Calculated properties

Q: What does PBE give for Cs2PbGeIBr5 [I4mm, No. 107] (remark: doubtful: it includes the strain energy of another functional's geometry)?
A: The ΔE_mix vs. Fm-3m Cs2PbGeI6 and Fm-3m Cs2PbGeBr6 is 3.188 meV per atom.